DFT results

CrGe2SeS2 in Immm / DFT (LDA) (remark: doubtful: the cell and its end members may not have kept one structure) / CrGe2Se3–CrGe2S3 mixing energy (Immm endmembers as reference): 5.981 meV per atom